Calculated properties

[SevenNet-l3i5 (machine-learned potential)] GaInCu₂O₄ [P3̄m1, no. 164], +2.25% [11̄00]/[0001] shear strain: lowest ω_opt(Γ) (< 0 if imaginary) = 46.43 cm^-1
[MACE-MPA-0 (machine-learned potential)] MgNiO2 [Fd-3m]: lowest ω_opt(Γ) (< 0 if imaginary) = 175.7 cm^-1